Al6CoNi2 (space group P-31m) by r2SCAN => D(E) averaged from about 0.4 eV below to about 0.4 eV above E_F 0.549 states/eV per atom
face-centered cubic Ag, substitutional manganese impurity (Mn_{Ag}), substitution level 1/27 by r2SCAN (remark: doubtful: the k-mesh, or the interpolation on it, may be too coarse) => D(E) averaged from about 0.4 eV below to about 0.4 eV above E_F 0.255 states/eV per atom, spin polarization around the Fermi energy -0.92 %
WMoPt2 (space group Pmm2) by AM05 => D(E) averaged from about 0.4 eV below to about 0.4 eV above E_F 0.650 states/eV per atom
MoN (space group P6_3/mmc), neutral molybdenum vacancy (V_{Mo}) (site 2 of 2), 32 atoms/cell by PBE => D(E) averaged from about 0.4 eV below to about 0.4 eV above E_F 0.418 states/eV per atom
NbSSe (space group R3m), phosphorus-for-sulfur substitution (P_{S}), dopant: P, 14.3% by PBEsol => D(E) averaged from about 0.4 eV below to about 0.4 eV above E_F 0.500 states/eV per atom
orthorhombic PtSi, indium-for-silicon substitution (In_{Si}), dopant: In, 6.25% by PBEsol => D(E) averaged from about 0.4 eV below to about 0.4 eV above E_F 0.243 states/eV per atom
TaWS2Se2 (space group P-6m2) by rev-vdW-DF2 => D(E) averaged from about 0.4 eV below to about 0.4 eV above E_F 0.369 states/eV per atom
TiNbAlC (space group P-3m1) by r2SCAN => D(E) averaged from about 0.4 eV below to about 0.4 eV above E_F 0.323 states/eV per atom
Sr2PtAgAs2 (space group P-6m2), neutral platinum vacancy (V_{Pt}), 24 atoms/cell by LAK (remark: doubtful: the average over energy may be far from the value at the Fermi level itself, and can even change the other way) => D(E) averaged from about 0.4 eV below to about 0.4 eV above E_F 0.246 states/eV per atom
KP2 (space group Fd-3m) by WC (remark: doubtful) => D(E) averaged from about 0.4 eV below to about 0.4 eV above E_F 0.594 states/eV per atom
WMo2ReS8 (space group Pmm2), scandium-for-molybdenum substitution (Sc_{Mo}) (site 1 of 2), substitution level 1/4 by PBE+D3(BJ) (remark: doubtful) => D(E) averaged from about 0.4 eV below to about 0.4 eV above E_F 0.147 states/eV per atom
IrPd2NiGe2 (space group P4/nmm) by PBE => D(E) averaged from about 0.4 eV below to about 0.4 eV above E_F 0.425 states/eV per atom